r2SCAN gives PbB₄O₇ (Pmn2₁) a Pb-projected ⟨ω_ph⟩ of 77 cm-1, a B-projected ⟨ω_ph⟩ of 832 cm-1 and an O-projected ⟨ω_ph⟩ of 594 cm-1.

r²SCAN+rVV10 predicts that ReO₃Cl (P2₁/c) has a Re-projected ⟨ω_ph⟩ of 177 cm-1, an O-projected ⟨ω_ph⟩ of 474 cm-1 and a Cl-projected ⟨ω_ph⟩ of 203 cm-1.

r²SCAN+rVV10 predicts that CdZnTe2 (Cm) has a Cd-projected ⟨ω_ph⟩ of 99 cm-1, a Zn-projected ⟨ω_ph⟩ of 132 cm-1 and a Te-projected ⟨ω_ph⟩ of 111 cm-1.

r2SCAN predicts that γ-TiH (P4₂/mmc) has a Ti-projected ⟨ω_ph⟩ of 212 cm-1 and a H-projected ⟨ω_ph⟩ of 1332 cm-1.

r2SCAN predicts that BaZnSn (P6₃/mmc) has a Ba-projected ⟨ω_ph⟩ of 74 cm-1, a Zn-projected ⟨ω_ph⟩ of 121 cm-1 and a Sn-projected ⟨ω_ph⟩ of 101 cm-1.

r2SCAN predicts that M-type GdTaO4 (C2/c) has a Gd-projected ⟨ω_ph⟩ of 139 cm-1, a Ta-projected ⟨ω_ph⟩ of 184 cm-1 and an O-projected ⟨ω_ph⟩ of 451 cm-1.

r2SCAN predicts that CoIn₃ (P4₂/mnm) has a Co-projected ⟨ω_ph⟩ of 187 cm-1 and an In-projected ⟨ω_ph⟩ of 107 cm-1.

r²SCAN+rVV10 gives C₁₀H₈CoN₆O₄S₂ (P1̄) a Co-projected ⟨ω_ph⟩ of 199 cm-1, a C-projected ⟨ω_ph⟩ of 841 cm-1, an O-projected ⟨ω_ph⟩ of 467 cm-1, a N-projected ⟨ω_ph⟩ of 760 cm-1, a H-projected ⟨ω_ph⟩ of 1667 cm-1 and a S-projected ⟨ω_ph⟩ of 220 cm-1.